When a silicon substitutional on aluminum in aluminum tantalate (AlTaO₄) in I4₁md, No. 109 is calculated with r²SCAN with HSE06 band edges (remark: further charges may be stable), the unpaired electrons (charge +1) is 0.00 and the unpaired electrons (charge 0) is 1.
When a neutral vacant lanthanum site in LaAl₂Ge₂ in P3̄m1, No. 164 (under lanthanum-rich conditions) is calculated with r2SCAN, the unrelaxed formation energy is 2.93 eV.